HfO2 with a four-coordinated vacancy next to scandium under Δμ(O) = −1 eV conditions | r2SCAN (Freysoldt) | thermal trap depth of the first electron: 1.84 eV | ionic relaxation energy for the first excess electron: 1.09 eV | U_eff: 0.494 eV